DFT results

We ran PBEsol+DMFT on the (100) surface plane of monoclinic FePdNi4 intermetallic [C2/m] (d_slab = 7.5 Å) and found that its largest persistent d-electron local moment in the paramagnet is 2.626 μ_B and its maximum equal-time d-shell moment is 2.812 μ_B.